DFT results

Task: estimate the ωB97X-D3(BJ) result for the ligand redistribution ZrCl4(g) + BH3(g) → ZrHCl3(g) + BH2Cl(g).
Answer: interatomic distance R(Zr-H) of the newly created bond in the first product 1.82 Å, Zr–H Mayer bond order in the first product (new bond) 0.98 and Hirshfeld charge of Zr in the first product 0.64 e